With r²SCAN+D3(BJ)-ATM, we obtain for the (110) surface of Sr2Ir (space group Fm-3m) (12.6 Å film) an E_vac − EF of 2.83 eV.
Calculations on Ag5BiTe6(010) surface (space group No. 12) (6.2 Å slab) with HSE06 yield an E_vac − EF of 4.94 eV.
With r²SCAN+D3(BJ)+SOC, we obtain for ScHfN2(110) surface (space group No. 123) (11.2 Å slab) an E_vac − EF of 1.90 eV.
Calculations on the (110) surface of Au2Al (space group Cmc21) (9.6 Å film) with PBEsol yield an E_vac − EF of 4.69 eV.